| formula | symmetry | system | theory | cell parameter a [angstrom] | c lattice constant [angstrom] | density [g cm⁻³] | mean nearest-neighbor separation [angstrom] | shortest Ti–X distance (X in the first shell) [angstrom] | d_max from Ti to its first coordination shell [angstrom] |
|---|---|---|---|---|---|---|---|---|---|
| ZrTiS4 | P-4m2 | at 8 GPa | DFT-PBEsol | 4.182 | 6.016 | 4.219 | 2.437 | 2.401 | 2.401 |